DFT results

the first intermediate in the aqueous oxidation of the Si-Si bond of Si(OH)2-Si on an edge of a ten-atom cage cut from silicon and capped with H, as on a (100) face (a cluster model of silicon) by H2O2 with F⁻, 3 further explicit waters, etchant at 1 mol/L, its parts already together, multistep oxidation; at this point: adduct by ωB97M-V/SMD//B3LYP-D4 → Wiberg bond order (WBO) of the silicon–silicon bond to the leaving group 0.74, intrinsic atomic orbital (IAO) charge on the Si center 1.29 e, IAO charge on the leaving Si -0.11 e, Si-F WBO (newly formed bond) 0.38
ordered Hf0.5Zr0.5O2 (space group Pc), Sc-for-Hf substitution adjacent to a C-for-O substitution, polar orthorhombic phase, Hf and Zr in alternate (001) planes, charge -1, on the O site with 2 Hf at 2.04 to 2.13 Å and 1 Zr at 2.17 Å by DFT (r2SCAN) (remark: such values missed their lab check) → defect-induced change in the 1s binding energy of one oxygen atom 3.5 Å from the center of the defect (initial-state model, relative to the perfect crystal) -0.28 eV, defect-induced change in the 1s binding energy of one oxygen atom 3.6 Å from the center of the defect (initial-state model, relative to the perfect crystal) -0.10 eV, defect-induced change in the 1s binding energy of one oxygen atom 3.8 Å from the center of the defect (initial-state model, relative to the perfect crystal) 0.14 eV, defect-induced change in the 1s binding energy of one oxygen atom 4.1 Å from the center of the defect (initial-state model, relative to the perfect crystal) -0.26 eV, defect-induced change in the 1s binding energy of one oxygen atom 5.1 Å from the center of the defect (initial-state model, relative to the perfect crystal) -0.40 eV
bond-breaking step Si(CH3)2(CHCH2)* → Si(CH3)(CHCH2)* + CH3* on η2-CuAl(001) (b < c < a) terminated in Al/Cu by rev-vdW-DF2 (remark: not checked against measurements) → ΔE_rxn (species adsorbed separately) 0.20 eV
4H-silicon carbide, vanadium-for-Si substitution adjacent to a Si-on-C antisite, 4H polytype, charge 0, spin 1/2, on the quasi-cubic site of C and the quasi-cubic site of Si, about C1 symmetry, nucleus: Si with 4 C at 1.86 to 1.94 Å, 2.68 Å from the atom with the most spin by DD-PBE0 on HSE06 geometries → N↑ − N↓ in the atom's Voronoi cell 0.015 electrons